Relaxed structures from a DFT study of Sc on Si's site at the Si core of the 30° Shockley partial in SiC (F-43m)

They can include metastable forms and reference structures, such as a clean host or a free molecule. Learned potentials proposed many of the starting structures, and made any amorphous part.

The defect in the dipole's cell (C288ScSi287, net moment 1 μB), relaxed in r2SCAN:
576
Lattice="16.4965 -15.1155 0.7512 15.6266 15.1155 -0.6638 0 0 12.3218" pbc="T T T"
C 9.609 7.229 -0.282
Si 20.339 5.349 -0.163
C 20.322 7.226 -0.169
Si 11.408 7.853 -0.193
Si 22.091 7.862 -0.224
C 11.43 9.743 -0.174
C 16.854 2.196 -0.054
Si 13.273 2.824 -0.093
Si 18.616 2.83 -0.077
C 13.225 4.707 -0.145
C 18.573 4.713 -0.121
Si 15.004 5.337 -0.122
C 14.989 7.222 -0.133
Si 16.767 7.851 -0.127
C 16.774 9.736 -0.103
Si 13.221 10.373 -0.109
Si 18.55 10.362 -0.121
C 18.574 12.247 -0.069
Si 11.667 0.301 0.039
Si 16.936 0.31 0.031
C 13.278 12.264 -0.034
Si 15.071 12.895 -0.017
C 9.975 -0.362 0.114
C 24.065 -2.844 0.237
Si 9.988 -2.25 0.229
Si 20.615 -2.199 0.163
Si 24.261 -4.696 0.345
Si 8.252 -4.813 0.368
C 8.274 -2.994 0.362
C 6.464 -5.391 0.456
Si 4.708 -2.234 0.549
Sc 26.069 -2.174 0.654
C 4.738 -0.337 0.66
Si 3.05 0.318 0.746
C 31.687 -0.321 0.849
Si 29.932 0.317 0.905
C 3.238 2.21 0.915
C 26.367 -0.085 1.009
Si 5.06 2.82 0.974
Si 26.544 2.906 1.147
C 5.099 4.713 1.056
C 26.547 4.776 1.176
Si 6.906 5.32 1.185
Si 8.711 7.884 1.226
C 7.37 -0.501 1.26
C 8.786 2.145 1.315
C 24.748 2.378 1.284
C 10.526 4.701 1.324
Si 22.993 5.393 1.294
C 22.984 7.258 1.301
Si 10.566 2.81 1.381
Si 21.266 2.851 1.407
C 15.905 4.709 1.426
C 21.236 4.731 1.371
Si 12.316 5.333 1.378
Si 17.677 5.34 1.418
C 12.308 7.22 1.361
C 17.659 7.223 1.408
Si 14.094 7.852 1.404
Si 19.432 7.852 1.382
C 14.111 9.741 1.432
C 19.433 9.731 1.401
Si 15.895 10.37 1.449
C 23.14 -0.291 1.532
Si 24.768 0.57 1.486
C 14.181 2.193 1.471
C 19.516 2.204 1.468
Si 15.951 2.825 1.473
C 15.943 12.26 1.512
Si 17.725 12.894 1.499
C 12.525 -0.325 1.618
C 17.847 -0.318 1.584
Si 9.001 0.27 1.57
Si 14.279 0.309 1.581
Si 19.602 0.32 1.555
C 14.403 -12.896 1.698
Si 16.188 -12.271 1.675
C 16.232 -10.38 1.733
Si 18.018 -9.756 1.742
Si 16.216 -4.719 1.736
C 16.168 -2.834 1.686
Si 12.607 -2.209 1.705
Si 17.935 -2.205 1.681
Si 23.294 -2.187 1.746
Si 12.695 -9.728 1.784
C 18.028 -7.865 1.764
C 12.69 -7.85 1.8
Si 14.465 -7.227 1.766
Si 19.815 -7.242 1.795
C 14.443 -5.345 1.752
C 19.8 -5.349 1.776
Si 10.886 -4.731 1.817
Si 21.586 -4.72 1.816
C 10.854 -2.851 1.781
C 21.517 -2.822 1.765
Si 7.36 -2.302 1.842
C 23.416 -7.885 1.911
Si 9.135 -7.243 1.9
C 9.124 -5.376 1.911
C 25.221 -5.311 1.937
Si 5.576 -4.762 2.011
C 5.592 -2.892 2.039
Si 27.052 -4.716 2.118
Si 5.799 0.275 2.115
C 27.191 -2.872 2.328
Si 28.913 -2.222 2.295
C 2.194 -0.326 2.28
Si 0.447 0.315 2.331
C 29.036 -0.31 2.433
Si 27.32 0.387 2.519
C 5.99 2.154 2.504
C 27.4 2.273 2.676
Si 25.663 5.395 2.738
Si 7.817 2.746 2.778
Si 23.874 2.963 2.84
C 7.814 4.664 2.762
C 23.877 4.807 2.828
Si 9.607 5.323 2.834
C 9.609 7.231 2.798
C 13.222 4.703 2.936
Si 20.34 5.353 2.918
C 14.99 7.221 2.947
C 20.324 7.231 2.911
Si 11.411 7.847 2.891
Si 22.093 7.871 2.856
C 11.434 9.73 2.919
C 11.483 2.183 2.964
C 16.856 2.197 3.024
C 22.158 2.233 2.952
Si 13.266 2.818 2.989
Si 18.616 2.833 3.002
C 18.575 4.715 2.958
Si 15.003 5.335 2.958
Si 16.77 7.852 2.953
C 16.782 9.74 2.978
Si 13.226 10.372 2.978
Si 18.561 10.368 2.959
C 18.607 12.259 3.01
C 15.192 -0.321 3.126
C 20.494 -0.308 3.123
Si 11.584 0.303 3.132
Si 16.944 0.312 3.109
Si 22.223 0.348 3.055
C 13.306 12.266 3.068
Si 15.08 12.895 3.077
C 17.062 -12.902 3.204
Si 18.859 -12.274 3.213
C 13.508 -2.839 3.244
C 18.841 -2.831 3.249
Si 15.268 -2.206 3.214
C 9.791 -0.342 3.215
Si 13.546 -12.245 3.264
C 13.575 -10.36 3.309
C 18.907 -10.383 3.283
Si 20.703 -9.762 3.336
Si 15.352 -9.741 3.283
C 15.355 -7.855 3.303
C 20.721 -7.865 3.35
Si 17.135 -7.232 3.3
C 11.784 -5.354 3.342
C 17.116 -5.345 3.286
Si 13.55 -4.721 3.293
Si 18.896 -4.72 3.3
Si 9.943 -2.217 3.314
Si 20.613 -2.198 3.263
C 10.031 -7.86 3.414
Si 11.802 -7.23 3.352
Si 22.518 -7.238 3.422
C 22.521 -5.327 3.385
Si 24.324 -4.677 3.444
C 24.342 -2.747 3.374
C 6.456 -5.372 3.537
Si 8.217 -4.732 3.455
C 8.18 -2.816 3.453
Si 4.771 -2.242 3.625
Si 26.216 -2.198 3.729
C 4.95 -0.349 3.716
Si 3.15 0.304 3.809
C 31.664 -0.321 3.937
C 26.386 -0.295 4.027
Si 29.918 0.324 3.991
C 3.263 2.199 3.989
Si 5.075 2.811 4.047
Si 24.761 0.534 4.11
C 5.105 4.71 4.128
Si 26.551 2.924 4.233
C 26.546 4.784 4.262
Si 6.908 5.32 4.261
Si 8.711 7.875 4.31
C 8.752 2.127 4.415
C 24.78 2.344 4.352
C 10.519 4.692 4.406
Si 22.989 5.399 4.383
C 12.309 7.212 4.443
C 22.981 7.261 4.381
C 14.184 2.192 4.548
C 19.509 2.207 4.549
Si 10.552 2.796 4.468
Si 21.259 2.854 4.494
C 15.906 4.708 4.506
C 21.232 4.733 4.452
Si 12.314 5.324 4.46
Si 17.677 5.339 4.498
C 17.66 7.221 4.489
Si 14.096 7.846 4.485
Si 19.432 7.85 4.463
C 14.115 9.736 4.513
C 19.431 9.728 4.485
Si 15.9 10.367 4.529
C 23.191 -0.273 4.617
Si 14.283 0.308 4.642
Si 19.587 0.322 4.644
Si 15.952 2.824 4.551
C 15.955 12.258 4.592
Si 17.734 12.895 4.574
C 12.532 -0.328 4.665
C 17.837 -0.318 4.666
C 14.403 -12.895 4.784
Si 16.187 -12.267 4.758
C 16.232 -10.377 4.814
Si 18.019 -9.75 4.823
C 18.032 -7.859 4.844
Si 14.465 -7.227 4.848
C 14.443 -5.345 4.835
Si 16.216 -4.718 4.818
C 10.854 -2.856 4.835
C 16.165 -2.833 4.769
C 21.574 -2.808 4.832
Si 12.607 -2.212 4.772
Si 17.931 -2.204 4.764
Si 8.929 0.263 4.822
Si 12.696 -9.726 4.866
C 12.69 -7.849 4.883
Si 19.822 -7.234 4.877
C 19.813 -5.34 4.855
Si 10.887 -4.735 4.884
Si 21.605 -4.707 4.899
Si 23.371 -2.156 4.854
C 23.417 -7.884 4.99
Si 9.134 -7.245 4.962
C 9.124 -5.38 4.957
C 25.221 -5.327 5.03
Si 5.574 -4.767 5.104
Si 7.338 -2.295 5.104
Si 27.032 -4.727 5.189
C 5.581 -2.901 5.152
C 27.066 -2.824 5.297
C 2.207 -0.323 5.325
Si 28.889 -2.214 5.353
Si 0.455 0.316 5.387
Si 5.723 0.292 5.368
C 28.997 -0.311 5.516
Si 27.251 0.353 5.617
C 5.957 2.178 5.603
C 7.342 -0.489 5.683
C 27.377 2.241 5.743
C 7.808 4.673 5.844
Si 25.655 5.397 5.822
Si 7.798 2.76 5.869
Si 23.884 2.917 5.915
C 23.878 4.783 5.899
Si 9.606 5.322 5.917
C 9.61 7.228 5.879
Si 22.09 7.863 5.938
C 11.5 2.183 6.042
C 22.155 2.228 6.024
C 13.227 4.702 6.015
C 18.572 4.714 6.04
Si 15.005 5.334 6.038
Si 20.338 5.35 6
C 14.992 7.219 6.027
C 20.322 7.227 5.993
Si 11.409 7.848 5.965
Si 16.769 7.848 6.034
C 11.429 9.744 5.983
Si 18.553 10.362 6.041
Si 22.243 0.346 6.125
C 16.852 2.196 6.106
Si 13.274 2.821 6.067
Si 18.613 2.832 6.085
C 16.779 9.733 6.059
Si 13.225 10.367 6.051
C 18.58 12.246 6.093
C 13.277 12.261 6.126
Si 15.076 12.895 6.145
C 15.173 -0.32 6.208
C 20.497 -0.304 6.185
Si 11.668 0.3 6.2
Si 16.932 0.311 6.19
C 17.067 -12.903 6.28
Si 13.534 -12.26 6.343
Si 18.864 -12.275 6.289
C 13.495 -2.835 6.325
C 18.853 -2.83 6.32
Si 15.258 -2.205 6.294
Si 20.63 -2.192 6.332
C 9.975 -0.363 6.275
C 13.567 -10.372 6.39
C 18.908 -10.384 6.358
Si 20.705 -9.767 6.413
Si 15.349 -9.747 6.364
C 15.354 -7.86 6.383
C 20.722 -7.868 6.43
Si 11.796 -7.227 6.434
Si 17.136 -7.234 6.381
C 11.773 -5.349 6.424
C 17.119 -5.346 6.365
Si 13.543 -4.719 6.374
Si 18.9 -4.719 6.378
Si 9.988 -2.251 6.39
C 10.02 -7.848 6.496
Si 22.517 -7.242 6.504
C 22.519 -5.333 6.469
Si 8.252 -4.813 6.529
Si 24.317 -4.685 6.535
C 8.274 -2.993 6.522
C 24.319 -2.76 6.476
C 6.463 -5.39 6.617
Si 4.712 -2.234 6.711
Si 26.154 -2.18 6.81
C 4.739 -0.337 6.821
Si 3.052 0.319 6.907
C 31.681 -0.321 7.006
C 26.3 -0.284 7.119
Si 29.925 0.318 7.063
C 3.24 2.21 7.076
Si 5.06 2.82 7.135
C 5.099 4.713 7.216
Si 26.524 2.899 7.31
C 26.542 4.769 7.338
Si 6.905 5.318 7.346
C 7.37 -0.502 7.421
C 24.751 2.347 7.429
Si 8.71 7.87 7.393
C 8.786 2.144 7.476
Si 10.566 2.808 7.542
C 10.527 4.698 7.484
C 21.234 4.73 7.532
Si 12.317 5.326 7.536
Si 22.991 5.391 7.457
C 12.311 7.21 7.515
C 22.982 7.257 7.461
Si 19.432 7.851 7.544
C 14.181 2.192 7.633
C 19.513 2.205 7.629
Si 15.951 2.824 7.635
Si 21.266 2.848 7.572
C 15.905 4.708 7.588
Si 17.677 5.339 7.58
C 17.66 7.222 7.571
Si 14.095 7.847 7.563
C 14.113 9.736 7.589
C 19.434 9.73 7.563
Si 15.898 10.367 7.608
C 17.839 -0.319 7.742
C 23.087 -0.31 7.661
Si 9.002 0.27 7.731
Si 14.28 0.309 7.742
Si 19.592 0.32 7.714
C 15.948 12.258 7.668
Si 17.728 12.893 7.658
Si 16.188 -12.272 7.836
C 16.163 -2.835 7.842
Si 17.929 -2.206 7.835
C 12.525 -0.325 7.779
Si 24.727 0.526 7.759
C 14.401 -12.902 7.859
C 16.23 -10.382 7.894
Si 18.018 -9.756 7.903
Si 12.69 -9.734 7.945
C 18.029 -7.865 7.924
Si 14.463 -7.231 7.927
C 14.441 -5.347 7.912
C 19.806 -5.348 7.935
Si 16.214 -4.72 7.895
C 10.853 -2.851 7.942
C 21.547 -2.823 7.91
Si 12.607 -2.209 7.866
Si 23.331 -2.169 7.936
C 12.688 -7.855 7.96
Si 19.818 -7.24 7.957
Si 10.885 -4.732 7.978
Si 21.594 -4.715 7.98
Si 7.361 -2.302 8.004
C 23.415 -7.887 8.073
Si 9.133 -7.242 8.062
C 9.123 -5.376 8.073
C 25.22 -5.335 8.111
Si 5.577 -4.762 8.173
C 5.594 -2.892 8.201
Si 27.031 -4.736 8.263
C 27.065 -2.837 8.325
Si 5.799 0.274 8.276
Si 28.888 -2.224 8.425
C 2.192 -0.327 8.438
Si 0.444 0.314 8.49
C 29.027 -0.324 8.582
Si 27.295 0.318 8.683
C 5.989 2.152 8.665
C 27.376 2.224 8.816
Si 7.817 2.744 8.939
C 7.813 4.66 8.923
Si 25.659 5.392 8.899
Si 23.888 2.947 9
C 23.875 4.799 8.984
Si 9.607 5.317 8.996
C 9.609 7.219 8.959
Si 11.41 7.837 9.038
Si 22.093 7.87 9.018
C 11.432 9.712 9.048
C 11.483 2.182 9.126
C 22.161 2.223 9.109
C 13.221 4.703 9.097
C 18.575 4.714 9.12
Si 15.002 5.334 9.12
Si 20.341 5.351 9.079
C 14.989 7.221 9.108
C 20.324 7.23 9.073
Si 16.769 7.851 9.115
C 16.781 9.739 9.138
Si 13.22 10.365 9.129
Si 18.56 10.367 9.12
Si 22.215 0.329 9.21
C 16.857 2.196 9.187
Si 13.266 2.817 9.15
Si 18.617 2.831 9.164
C 13.288 12.26 9.197
C 18.606 12.258 9.171
Si 15.07 12.893 9.221
C 15.192 -0.322 9.288
C 20.478 -0.313 9.277
Si 11.585 0.302 9.293
Si 16.945 0.311 9.271
C 17.061 -12.905 9.364
Si 13.53 -12.266 9.42
Si 18.858 -12.276 9.374
C 18.904 -10.385 9.444
Si 15.345 -9.75 9.444
C 17.111 -5.35 9.444
C 13.507 -2.84 9.404
C 18.829 -2.836 9.393
Si 15.267 -2.207 9.373
Si 20.597 -2.203 9.404
C 9.791 -0.342 9.377
C 13.565 -10.376 9.469
Si 20.701 -9.765 9.497
C 15.35 -7.862 9.463
C 20.717 -7.869 9.511
Si 11.8 -7.232 9.513
Si 17.131 -7.237 9.46
C 11.783 -5.356 9.503
C 22.513 -5.334 9.548
Si 13.549 -4.722 9.454
Si 18.89 -4.724 9.456
C 24.314 -2.755 9.548
Si 9.944 -2.218 9.475
C 10.029 -7.862 9.574
Si 22.514 -7.243 9.586
Si 8.217 -4.732 9.616
Si 24.314 -4.684 9.613
C 8.18 -2.816 9.615
C 6.456 -5.373 9.698
Si 4.771 -2.243 9.787
Si 26.191 -2.218 9.88
C 4.949 -0.349 9.877
Si 3.147 0.302 9.969
C 31.66 -0.325 10.092
Si 24.77 0.513 10.141
C 3.261 2.196 10.149
C 26.413 -0.328 10.236
Si 29.912 0.314 10.154
Si 5.073 2.808 10.207
C 5.102 4.704 10.289
Si 26.54 2.911 10.388
C 26.547 4.778 10.415
Si 6.905 5.315 10.422
C 24.781 2.336 10.519
Si 22.991 5.395 10.54
C 22.982 7.259 10.541
Si 8.706 7.869 10.47
C 8.751 2.126 10.576
Si 10.552 2.796 10.63
Si 21.265 2.849 10.65
C 10.518 4.69 10.568
C 21.234 4.73 10.612
Si 12.312 5.327 10.62
C 12.305 7.215 10.6
Si 14.092 7.849 10.644
Si 19.431 7.85 10.624
C 19.43 9.728 10.647
C 14.184 2.193 10.71
C 19.513 2.204 10.711
Si 15.952 2.824 10.713
C 15.905 4.709 10.668
Si 17.677 5.339 10.659
C 17.659 7.221 10.651
C 14.11 9.738 10.67
Si 15.894 10.368 10.687
C 15.943 12.259 10.745
Si 17.727 12.894 10.731
C 12.532 -0.328 10.827
C 17.84 -0.32 10.831
C 23.183 -0.285 10.764
Si 14.284 0.308 10.804
Si 19.592 0.318 10.804
C 14.398 -12.902 10.938
Si 16.183 -12.272 10.916
C 16.164 -2.835 10.928
Si 12.608 -2.212 10.933
Si 17.931 -2.207 10.92
C 16.227 -10.381 10.974
Si 18.014 -9.755 10.984
Si 12.693 -9.73 11.026
C 12.689 -7.851 11.043
C 18.025 -7.865 11.004
Si 14.463 -7.229 11.009
Si 19.813 -7.243 11.037
C 19.796 -5.351 11.013
C 14.441 -5.346 10.995
Si 10.887 -4.735 11.045
Si 16.214 -4.721 10.978
C 10.855 -2.856 10.997
C 21.507 -2.819 10.959
Si 23.291 -2.183 10.999
Si 8.929 0.262 10.983
Si 9.135 -7.245 11.122
C 9.125 -5.381 11.118
Si 21.581 -4.716 11.055
C 23.412 -7.894 11.151
C 25.213 -5.342 11.186
Si 5.573 -4.768 11.265
Si 27.04 -4.751 11.325
C 5.579 -2.901 11.313
C 27.144 -2.921 11.3
Si 7.337 -2.295 11.265
Si 28.877 -2.233 11.498
C 2.204 -0.324 11.485
Si 0.451 0.313 11.547
Si 5.721 0.291 11.529
C 29.013 -0.319 11.683
C 7.341 -0.489 11.844
Si 27.28 0.368 11.778
C 5.957 2.177 11.764
C 27.393 2.261 11.888
Si 7.798 2.76 12.03
C 7.808 4.671 12.005
Si 25.659 5.395 11.978
Si 23.891 2.921 12.062
C 23.881 4.786 12.059
Si 9.605 5.324 12.078
C 11.5 2.185 12.204
C 22.163 2.231 12.187
Si 22.265 0.352 12.27
C 17.063 -12.906 12.439
Si 18.86 -12.279 12.449
C 15.175 -0.32 12.371
C 20.515 -0.307 12.355
Si 13.539 -12.253 12.499
C 13.571 -10.366 12.55
C 18.903 -10.39 12.518
Si 15.349 -9.745 12.525
C 15.354 -7.859 12.544
Si 17.134 -7.235 12.542
C 17.115 -5.347 12.526
Si 13.545 -4.719 12.535
Si 18.894 -4.722 12.538
C 13.498 -2.835 12.486
C 18.842 -2.833 12.482
Si 15.262 -2.205 12.455
Si 20.699 -9.775 12.573
C 20.709 -7.884 12.59
Si 11.797 -7.227 12.594
C 22.481 -5.373 12.625
C 11.775 -5.348 12.584
C 10.022 -7.848 12.655
Si 22.5 -7.26 12.663
